DFT results

RPBE//rev-vdW-DF2 gives Zn(C₂H₅)Cl(a) → ZnCl(a) + C₂H₅(a) on the ruthenium (0001) surface (remark: only an estimate, as no saddle converged; a reactant or product has no intact minimum) a transition-state energy referenced to the vapour-phase reactant of 0.24 eV.